DFT results

trigonal Hg1 P1 Sb1 (P3m1), (11-20) facet, t_film = 5.8 Å
functional: PBEsol+D3
conduction band minimum below the vacuum level: 3.87 eV

Mg3ZnO4 (P4/nmm), (100) surface, 6.0 Å film
functional: r²SCAN
conduction band minimum below the vacuum level: 2.93 eV

layered perovskite K2NiF4, (001) facet, t_film = 19.4 Å
functional: r²SCAN
remark: not the ground state
conduction band minimum below the vacuum level: 1.86 eV

monoclinic N1 O3 Sc3 (P2_1/m), (010) facet, t_film = 4.7 Å
functional: HSE12
conduction band minimum below the vacuum level: 2.21 eV

trigonal N2 S1 Th2 (P-3m1), (11-20) facet, t_film = 15.9 Å
functional: HSE
conduction band minimum below the vacuum level: 1.79 eV

orthorhombic Ge1 O1 Sr3 (Pnma), (100) facet, t_film = 14.2 Å
functional: r²SCAN
conduction band minimum below the vacuum level: 1.67 eV

Ga2 Mg2 S2 Se3, ultrathin sheet
functional: HSE
conduction band minimum below the vacuum level: 3.56 eV

CsGaBiH (P3m1), (11-20) surface, 9.1 Å film
functional: HSE
conduction band minimum below the vacuum level: 2.32 eV

monoclinic Na2 O3 Ti1 (C2/c), (001) facet, t_film = 10.0 Å
functional: HSE12s
conduction band minimum below the vacuum level: 1.34 eV

orthorhombic F4 Ir1 (Fdd2), (100) facet, t_film = 14.0 Å
functional: HSE
conduction band minimum below the vacuum level: 6.85 eV

monoclinic ordered GeSe0.25Te0.75 (P2/c), (010) facet, t_film = 16.5 Å
functional: HSE
conduction band minimum below the vacuum level: 3.92 eV

SnGe2 (C2/m), (100) surface, 12.6 Å film, hydrogen-capped
functional: GGA-PBEsol
conduction band minimum below the vacuum level: 4.11 eV

hexagonal K1 O2 Sc1 (P6_3/mmc), (11-20) facet, t_film = 8.0 Å
functional: HSE12
conduction band minimum below the vacuum level: 0.65 eV

Si1 Te3 Y1, neutral Si antisite on the Te site in a sheet, cell size N_atoms = 40
functional: GGA-PBEsol
conduction band minimum below the vacuum level: 4.98 eV

trigonal ordered Rb0.5K2.5P (P3m1), (11-20) facet, t_film = 5.7 Å
functional: GGA-PBEsol
conduction band minimum below the vacuum level: 1.85 eV

Na2TlPS4 (I-42m), (100) surface, 3.5 Å film
functional: r2SCAN+rVV10
conduction band minimum below the vacuum level: 3.58 eV

hexagonal Cd1 O1 (P6_3/mmc), (0001) facet, t_film = 9.5 Å
functional: r²SCAN
conduction band minimum below the vacuum level: 4.69 eV

trigonal Cu1 Se2 Y1 (P3m1), (11-20) facet, t_film = 4.0 Å
functional: r²SCAN
conduction band minimum below the vacuum level: 3.05 eV

orthorhombic Au1 Rb1 Se1 (Cmcm), (100) facet, t_film = 10.1 Å
functional: HSE
conduction band minimum below the vacuum level: 2.18 eV

rhombohedral Hf1 N2 Zn1 (R-3m), (11-20) facet, t_film = 13.2 Å
functional: EV93
conduction band minimum below the vacuum level: 2.08 eV

monoclinic Ga5 In1 N6 (C2), (100) facet, t_film = 14.6 Å
functional: GGA-PBEsol
conduction band minimum below the vacuum level: 4.66 eV

Mg1 O6 Si2 Sn1, neutral O vacancy (next to 1 Mg and 2 Si) in a sheet, cell size N_atoms = 30
functional: HSE
remark: doubtful
conduction band minimum below the vacuum level: 0.79 eV

Tl2GeF6 (Fm-3m), (110) surface, 12.0 Å film
functional: HSEsol
conduction band minimum below the vacuum level: 2.69 eV

trigonal As2 Cu1 Lu1 Zn1 (P3m1), (11-20) facet, t_film = 4.0 Å
functional: GGA-PBEsol
conduction band minimum below the vacuum level: 3.46 eV